crystal & space group & method & result \\
\hline
VFeCo & I4mm & r2SCAN meta-GGA & states at the Fermi level per eV per atom of its element (V 3d) 0.94; states at the Fermi level per eV per atom of its element (Fe 3d) 0.55; states at the Fermi level per eV per atom of its element (Co 3d) 0.62 \\
Rh3Ge2 & Cmcm & r2SCAN meta-GGA & states at the Fermi level per eV per atom of its element (Rh 4d) 0.75; states at the Fermi level per eV per atom of its element (Ge 4s) 0.029; states at the Fermi level per eV per atom of its element (Ge 4p) 0.17 \\
MnPt15Zn4 & P4/mmm & r2SCAN meta-GGA & states at the Fermi level per eV per atom of its element (Mn 3d) 0.27; states at the Fermi level per eV per atom of its element (Pt 5d) 0.83; states at the Fermi level per eV per atom of its element (Zn 3d) 0.017 \\
Al$_4$CoSr & Pmma, No. 51 & r2SCAN meta-GGA & states at the Fermi level per eV per atom of its element (Sr 4d) 0.29; states at the Fermi level per eV per atom of its element (Co 3d) 0.61; states at the Fermi level per eV per atom of its element (Al 3p) 0.26 \\